diamond cubic Si in Fd-3m, Al on Si's site next to a vacancy of Si, in its lowest form at each charge | HSE06 (remark: energies and stresses disagree on it) | rate of change with pressure of E_T − E_V for the (+1/0) level -56 meV/GPa | pressure coefficient of E_C − ε(+1/0) 39 meV/GPa
alpha-quartz SiO2 in P3221, C on Si's site next to Mg on Si's site, in its lowest form at each charge | HSE06 (remark: depends on the cell's size; not checked against measurements) | rate of change with pressure of E_T − E_V for the (0/-1) level 109 meV/GPa | pressure coefficient of E_C − ε(0/-1) -4 meV/GPa